DFT results

Crystal	Symmetry	System	Theory	Result
Hg$_4$Te$_3$Se	Pmn2$_1$	-	r2SCAN+rVV10	Hg 5d partial density of states at the Fermi level per eV per Hg atom 0.001; Te 5s partial density of states at the Fermi level per eV per Te atom 0.00; Te 5p partial density of states at the Fermi level per eV per Te atom 0.009; Se 4p partial density of states at the Fermi level per eV per Se atom 0.007
HgNp$_2$Cl$_6$	C2/m	237Np Mössbauer resonance	r2SCAN+rVV10	Np isomer shift relative to NpAl$_2$ 29 mm/s